Calculated properties

CaLa2CoO6 [R-3, no. 148] | DFT-HSE06 | calculated least direct gap: 3.15 eV
struvite-type TlMgPO4·6H2O | DFT-HSE06 | calculated band gap: 6.11 eV
CaNi2GeAs [I4mm, no. 107] | DFT-r2SCAN | formation energy: -0.66 eV per atom
Co2Al [P-3m1, no. 164], (0001) face | DFT-r2SCAN | surface energy: 2.44 J/m²
K2SrF4 [I-42d] | DFT-r2SCAN | bulk modulus: 50 GPa
Y4Ni2Zn3 [P2/m], (10-1) surface, no spin | DFT-r2SCAN | surface energy: 1.12 J/m²
KZnSb [P-6m2, no. 187] | DFT-r2SCAN | net magnetic moment: 0.00 μB per atom
CaMg3O4 [Cmmm, no. 65] | DFT-r2SCAN | volume: 10.5 Å³ per atom